DFT results

According to r²SCAN, niobium replacing copper (NbCu) in Ba2CuO3 (space group Immm, #71) (1-in-5 replacement) has a unit cell dimension a of 3.817 Å, a unit-cell edge length b of 4.231 Å, a unit-cell parameter c of 13.08 Å, a mean dopant–neighbour distance over the 4 closest atoms of 1.952 Å and a volume change per atom of 3.441 %. At the r²SCAN level, nickel replacing platinum (NiPt) in Pt2CuAl3 (space group P-4m2, #115) (1-in-8 replacement) shows a unit cell dimension a of 4.113 Å, a unit-cell parameter c of 5.840 Å, a mean dopant–neighbour distance over the 8 closest atoms of 2.421 Å and a volume change per atom of -1.749 %. According to r2SCAN+D3(BJ), arsenic replacing selenium (AsSe) (site 3 of 4) in ordered In0.25Ga0.75Se (space group Imm2, #44) (1-in-16 replacement) has a unit cell dimension a of 3.835 Å, a unit-cell edge length b of 31.81 Å, a unit-cell parameter c of 6.663 Å, a mean dopant–neighbour distance over the 3 closest atoms of 2.454 Å and a volume change per atom of -1.080 %. According to r²SCAN, Sr substituting for La in La2Ru3Ni (space group R-3m) (1 in 8) has a unit cell dimension a of 5.291 Å, a unit-cell parameter c of 13.53 Å, a mean dopant–neighbour distance over the 16 closest atoms of 3.190 Å and a volume change per atom of 0.201 %. At the r²SCAN level, Sn substituting for Si in Co2AlSi2 (space group P-3m1) (1 in 18) shows a unit cell dimension a of 3.915 Å, a unit-cell parameter c of 4.617 Å, a mean dopant–neighbour distance over the 11 closest atoms of 2.659 Å and a volume change per atom of 1.830 %. At the r²SCAN level, lithium replacing indium (LiIn) in phi-AgIn2 (space group I4/mcm, #140) (1-in-16 replacement) (remark: doubtful: the k-mesh, or the interpolation on it, may be too coarse) shows a unit cell dimension a of 6.855 Å and a unit-cell parameter c of 5.671 Å. According to r²SCAN, PtPdAuBi (space group F-43m, #216) has a unit cell dimension a of 6.652 Å. At the r²SCAN level, lead replacing tin (PbSn) (site 6 of 8) in Au5Cu3Sn8 (space group P3m1, #156) (1-in-24 replacement) shows a unit cell dimension a of 4.291 Å, a unit-cell parameter c of 21.43 Å, a mean dopant–neighbour distance over the 6 closest atoms of 2.873 Å and a volume change per atom of 0.403 %. According to r²SCAN, MgCu6Al (space group Amm2) has a unit cell dimension a of 4.250 Å, a unit-cell edge length b of 5.201 Å, a unit-cell parameter c of 9.016 Å, a mass per unit volume of 7.208 g cm⁻³, an avg. NN distance r_NN of 2.563 Å and an average nearest-neighbor distance around Mg (CN = 12) of 2.616 Å. According to r²SCAN, Ta4Ti3C7 (space group R3m) has a unit cell dimension a of 3.121 Å and a unit-cell parameter c of 53.38 Å. According to HSE06, NaCl-type magnesium selenide has a unit cell dimension a of 5.465 Å, a mass per unit volume of 4.202 g cm⁻³, an avg. NN distance r_NN of 2.733 Å and an average nearest-neighbor distance around Se (CN = 6) of 2.733 Å. Measurements on it find a = 5.451 Å (NaCl type) and a density of 4.21 g/cm³ (rock salt). At the r²SCAN level, zinc replacing nickel (ZnNi) (site 3 of 4) in Fe2Pt5Ni7 (space group P4/mmm, #123) (doped with 7.14% zinc) shows a unit cell dimension a of 2.718 Å, a unit-cell parameter c of 24.08 Å, a mean dopant–neighbour distance over the 12 closest atoms of 2.665 Å and a volume change per atom of 0.512 %.